First-principles data

compound	space group	case	method	remark	result
Mn5Ga6	Immm	(001) surface, 5.9 Å film	hybrid DFT (HSE06)	-	work function φ 4.21 eV
Sn3O4	No. 14	Br at the O position (site 1 of 2), 1 in 16	optB88-vdW	doubtful: it includes the strain energy of another functional's geometry	substitution energy 3.50 eV
AuPd2InSn2	No. 164	(11-20) face, 9.1 Å film	hybrid DFT (HSE06)	-	calculated E_gap 0.00 eV
Rh3Al	I4/mmm	Pb substituting for Al, 1 in 8	r2SCAN+rVV10	-	D(E) averaged from about 0.4 eV below to about 0.4 eV above EF 0.834 states/eV per atom
Ni3PtO8	P-3m1	-	vdW-DF-C09	-	volume 9.9 Å3/atom
V8Sn	No. 139	(101) face, 8.6 Å film	DFT (PBEsol)	-	calculated E_gap 0.00 eV
Ca2YAu3	No. 65	-	DFT (PBEsol)	-	frequency of the lowest Γ-point optical mode (negative values denote imaginary frequencies) 34.02 cm^-1
V6GaN	R-3	-	DFT (PBEsol)	-	calculated E_gap 0.00 eV